First-principles data

BCl₃ adsorbate on the clean (0001) surface of rhenium, coverage 0.95 per nm², intact | vdW-DF2 (remark: at best metastable, as a reacted form is lower in r2SCAN+rVV10) | shortest bond from adsorbate Cl to surface Re: 2.69 Å
Mo segregated to the coincidence interface between Cu(111) and N-terminated wurtzite AlN(000-1), substituting for Cu 0.9 Å from the interface plane, one solute atom per 0.72 nm², matched at 13:9 surface cells, rotated by 13.9°, AlN strained by -2.2% and -2.2% | r²SCAN (remark: not checked against measurements; an idealized interface, with no sites tried inside the AlN; the cell's two interfaces act on each other across the thin layer) | segregation energy from substitutional solution in bulk copper (negative when the solute is bound): -0.51 eV
bixbyite In2O3 (Ia-3), Mo on In's site next to N on O's site, charge +2, C1 symmetry, local vibrational mode: the 4th highest of 4 found about its light atoms, mostly of atoms other than the defect's N, in a phonon gap | r²SCAN (remark: its lab check passed, but had no case like this) | wave number within the harmonic approximation: 278 cm⁻¹ | harmonic vibrational frequency with the defect's ¹⁴N replaced by ¹⁵N: 278 cm⁻¹
3C-carborundum (No. 216), Au substitutional on Si (Au_Si), net spin 3 μB at charge 0 and 2 μB at charge -1 | HSE (remark: the spin is unsure; such energies were too low in their lab check) | vertical luminescence energy for conduction-band electron capture, initial defect charge 0: 0.33 eV | vertical excitation energy from the defect level to the CBM, initial charge state -1: 0.83 eV | vertical optical emission energy, defect to valence band, charge -1 before capture: 1.39 eV | vertical optical transition energy for hole ionization at q = 0: 1.89 eV
In-Ga-O in the amorphous phase (In:Ga at. ratio 3:1), O atom (bonded to 3 In; 1.49 Å from the defect) at interstitial H (charge +1; as a hydroxyl; nearest metals In at 2.4 Å, In at 2.4 Å, In at 2.8 Å, In at 2.9 Å and In at 2.9 Å) | r²SCAN (remark: not checked against measurements; a learned potential made the glass; without the cell's charged background, about 0.2 eV higher per unit of positive charge; with the core hole its sign may differ) | initial-state contribution to the O 1s binding energy shift from the average over O atoms in the defect-free film: 0.16 eV | initial-state O 1s core-level binding energy shift relative to the same atom in the defect-free structure: 0.57 eV
In-Zn-O in the amorphous phase (In:Zn at. ratio 1:3), Zn atom (neighbours O at 1.91, 1.99 and 2.07 Å; H at 1.62 Å; nearest metal Zn at 2.74 Å; 1.62 Å from the defect) at interstitial H (charge -1; as H on metal; nearest metals Zn at 1.6 Å, Zn at 1.7 Å, Zn at 2.0 Å, Zn at 2.6 Å and Zn at 3.4 Å) | r2SCAN ΔSCF (remark: not checked against measurements; a learned potential made the glass; usually not the lowest form at this charge; without the cell's charged background, about 0.2 eV higher per unit of positive charge) | Zn 2p chemical shift in binding energy, referenced to the average of all Zn sites in the defect-free film: -0.08 eV
dissociation of adsorbed AlH(CH₃)₂ into adsorbed AlH(CH₃) and CH₃ on the Al/Sc-terminated Al₃Sc(111) surface bearing 8.6 Cl atoms per nm², 1.16 nm² cell | harmonic transition-state theory on optB88-vdW//rev-vdW-DF2 (remark: the same calculation in rev-vdW-DF2 missed its lab check on clean surfaces' barriers) | log₁₀ of the forward rate constant k_f (s⁻¹) at 200 °C: -1.7 | log₁₀ of the forward rate constant k_f (s⁻¹) at 300 °C: 0.7 | log₁₀ of the forward rate constant k_f (s⁻¹) at 400 °C: 2.3
bare Ta(110), ordered monolayer of the carboxylic acid C3H6O2 (R-COOH → RCOO* + ½ H2, R = ethyl) | BEEF-vdW on rev-vdW-DF2 geometries (remark: not checked against measurements; a small difference, which magnifies errors; at one density or more, a carboxylate has bent over, and binds through its carbon too) | reaction energy ΔE_r per molecule inserted into the monolayer (from 3.72 to 4.35 molecules/nm², negative if downhill): -1.7 eV | reaction energy ΔE_r per molecule inserted into the monolayer (from 4.35 to 5.21 molecules/nm², negative if downhill): -2.1 eV